First-principles data

Experimentally, TlLuTe2 (R-3m) has a density of 7.73 g/cm³ (α-NaFeO2 type, X-ray density). We ran r2SCAN+rVV10 on TlLuTe2 in R-3m and found that its ρ_calc is 7.99 g/cc, its energy relative to competing phases is -50 meV per atom and its cohesive energy is 4.14 eV per atom.